Simulation summary

| Crystal | Symmetry | Theory | a [Å] | Lattice constant c [Å] | Crystal density [g/cm^3] | Mean NN distance [Å] | d<sub>min</sub>(K–first shell) [Å] | Distance from K to its farthest first-shell neighbor [Å] | experiment |
|---|---|---|---|---|---|---|---|---|---|
| KBiTi<sub>2</sub>O<sub>6</sub> | P4/mmm, #123 | GGA-PBEsol | 3.895 | 7.754 | 6.208 | 2.091 | 2.754 | 2.868 | K0.5Bi0.5TiO3 (alloy, tetragonal, P4mm): density = 5.77 g/cm³ (ceramic, 298 K, X-ray density, powder XRD Rietveld) |